Simulation summary

tetragonal URhGeO (space group P4/nmm, No. 129)
functional: r2SCAN
distance between the nearest uranium and oxygen atoms: 2.35 Å
distance between the nearest rhodium and germanium atoms: 2.42 Å

tetragonal Ni2RuInC (space group P4/mmm, No. 123)
functional: r2SCAN
distance between the nearest nickel and carbon atoms: 1.95 Å
distance between the nearest ruthenium and carbon atoms: 1.99 Å
distance between the nearest ruthenium and indium atoms: 2.76 Å